Computed values

compound & space group & case & theory & result \\
\hline
SiPCl & R3m & - & r²SCAN+rVV10 & formation energy per atom -0.71 eV/atom \\
TaZrS & P4/nmm & - & r²SCAN+rVV10 & net magnetic moment μ 0.00 μ_B/atom \\
Fe4Co5 & I4/mmm & (211) surface & r²SCAN & work function 4.39 eV \\
BaRa$_{2}$K$_{2}$O$_{4}$ & C2/m & - & r²SCAN & density 5.59 g/cm³; E$_{compound}$ − E$_{competing}$ phases 16 meV per atom; atomization energy per atom 4.11 eV/atom \\